First-principles data

Task: estimate the DFT-r2SCAN result for BiSr3Br3 (space group #221).
Answer: calculated E_gap 1.88 eV

Task: estimate the r²SCAN+rVV10 result for AgBa2F7 (space group #12).
Answer: calculated E_gap 1.13 eV